Calculated properties

Calculations on Li2VO3 in Cc, no. 9 with PBE yield a mean distance from the V site to its 6 nearest neighbours of 1.949 Å. With MACE-MPA-0 (machine-learned potential), we obtain for Pt2GeSi in Pmc2_1, no. 26 a lowest optical phonon at the zone centre (negative if imaginary) of 11.35 cm⁻¹. Calculations on a nanosheet of plumbous oxide with HSE03 yield an ionization potential of 5.1 eV. Calculations on L12 Fe3Pt with r2SCAN yield a density of states within about 0.2 eV of the Fermi level of 0.960 states/eV per atom, a mean Fermi velocity of 3.063 10⁵ m/s, a spin polarisation near the Fermi level of -79.48 % and a largest spin moment on one atom of 3.052 μB. When it is measured, the ordered moment is 2.7 μB (Cu3Au type, for Fe, 4.2 K, atomically ordered).